Simulation summary

| compound | case | theory | Ga-Cl distance (bond that the reaction forms) [Å] | Ga-Cl Mayer bond order (bond that the reaction forms) |
|---|---|---|---|---|
| product complex (PC) for the ligand exchange HfCl4(g) + Ga(CH3)3(g) → Hf(CH3)Cl3(g) + Ga(CH3)2Cl(g) | singlet state | ωB97X-D3(BJ) | 2.37 | 0.50 |